Simulation summary

At the DFT (r2SCAN) level, an O atom (neighbours Ga at 1.82 Å (which has 4 O), Zn at 1.94 Å (4 O), In at 2.16 Å (3 O); 3.03 Å from the defect) at an O vacancy (charge +1; the missing O was bonded to 2 In and 1 Zn; nearest metals In at 2.1 Å, Zn at 2.4 Å, Zn at 2.8 Å, Zn at 3.7 Å and Ga at 4.0 Å) in reduced-density amorphous InGaZnO4 (ρ = 4.75 g cm⁻³) (remark: a learned potential made the glass; this form is never the stable one in HSE06) shows a s-like net spin within the atom's PAW radius of 0.010 electrons and a p-projected spin density integrated over the atomic PAW sphere of 0.065 electrons.